Simulation summary

- monoclinic Gd₄N₂S₃ [#12]: r²SCAN shifted to the HSE06 gap calculated E_onset − Eg 0.87 eV, energy at which direct absorption first reaches 10 per micrometre 3.53 eV, α at 589 nm (direct transitions only) 0.00 per μm, ideal PCE at 0.5 μm absorber thickness (direct transitions only) 5.8 %
- trigonal PaPuMoO₆ [#163]: r²SCAN shifted to the HSE06 gap calculated E_onset − Eg 0.10 eV, energy at which direct absorption first reaches 10 per micrometre 1.09 eV, α at 589 nm (direct transitions only) 34 per μm, ideal PCE at 0.5 μm absorber thickness (direct transitions only) 27.3 %
- monoclinic Tl₃Ba₂US₆ [#12]: r²SCAN+rVV10 shifted to the HSE06 gap calculated E_onset − Eg 0.49 eV, energy at which direct absorption first reaches 10 per micrometre 3.27 eV, α at 589 nm (direct transitions only) 0.00 per μm, ideal PCE at 0.5 μm absorber thickness (direct transitions only) 6.9 %
- monoclinic Tl₂LaTbSe₄ [#10]: r²SCAN+rVV10 shifted to the HSE06 gap (remark: 4f levels left out) calculated E_onset − Eg 0.98 eV, energy at which direct absorption first reaches 10 per micrometre 3.43 eV, α at 589 nm (direct transitions only) 0.017 per μm, ideal PCE at 0.5 μm absorber thickness (direct transitions only) 5.8 %
- tetragonal Fr₂PbCl₄ [#139]: r²SCAN shifted to the HSE06 gap + SOC calculated E_onset − Eg 0.00 eV, energy at which direct absorption first reaches 10 per micrometre 3.81 eV, α at 589 nm (direct transitions only) 0.00 per μm, ideal PCE at 0.5 μm absorber thickness (direct transitions only) 14.7 %
- IrSe2F [P3m1]: r²SCAN+rVV10 shifted to the HSE06 gap calculated E_onset − Eg 0.52 eV, energy at which direct absorption first reaches 10 per micrometre 2.54 eV, α at 589 nm (direct transitions only) 0.00 per μm, ideal PCE at 0.5 μm absorber thickness (direct transitions only) 10.0 %
- KLaSe4 [P4/nbm]: r²SCAN+rVV10 shifted to the HSE06 gap calculated E_onset − Eg 0.81 eV, energy at which direct absorption first reaches 10 per micrometre 2.82 eV, α at 589 nm (direct transitions only) 0.00 per μm, ideal PCE at 0.5 μm absorber thickness (direct transitions only) 9.1 %
- orthorhombic Bi₂ZrO₅ [#62]: r²SCAN shifted to the HSE06 gap calculated E_onset − Eg 0.70 eV, energy at which direct absorption first reaches 10 per micrometre 3.66 eV, α at 589 nm (direct transitions only) 0.00 per μm, ideal PCE at 0.5 μm absorber thickness (direct transitions only) 3.7 %